Calculations on GaRb₄I₅ (I4) with DFT (LDA) (remark: doubtful: it includes the strain energy of another functional's geometry) yield a formation energy of -1.49 eV per atom.
Calculations on AuAlS2 (R-3m) with DFT (r2SCAN) yield a lowest optical phonon at the zone centre (negative if imaginary) of 91.91 cm⁻¹, a mean lattice thermal conductivity at 300 K of 18.62 W/(m K), a lattice thermal conductivity across the c axis at 300 K of 15.02 W/(m K), a lattice thermal conductivity along the c axis at 300 K of 25.83 W/(m K) and a mean lattice thermal conductivity at 300 K with a single isotope of each element of 18.69 W/(m K).
Calculations on Pb2AlNbO6 (I4/m) with DFT-PBEsol yield a mean electron effective mass of 0.56 electron masses.
Calculations on V3WSi2 (Fmm2) with PET-OMAD-S (machine-learned potential) yield a lowest optical phonon at the zone centre (negative if imaginary) of 149.4 cm⁻¹.
Calculations on AlSc₂N₃ (I4/mmm) (under an applied pressure of 4.5 GPa) with DFT-PBEsol yield a lowest optical phonon at the zone centre (negative if imaginary) of 172.0 cm⁻¹.
Calculations on Ta₂H (I4₁/amd) with DFT (r2SCAN) yield a theoretical band gap of 0.00 eV.
Calculations on LiAgGa2S4 (I-42m) (-1.2% biaxial strain in the (001) plane) with HISS yield a lowest optical phonon at the zone centre (negative if imaginary) of 65.96 cm⁻¹.
Calculations on FeLaBa₂O₆ (Fm-3m) with LC-ωPBE (remark: not the ground state) yield a Poisson's ratio (Hill average) of 0.308, a longitudinal speed of sound in a polycrystal of 5.979 km/s, a transverse speed of sound in a polycrystal of 3.147 km/s and an elastic Debye temperature of 429.7 K.